Within r2SCAN, a KTl<sub>3</sub>Co<sub>8</sub>S<sub>8</sub>(001) slab (#123) is found to have a work function of 3.33 eV.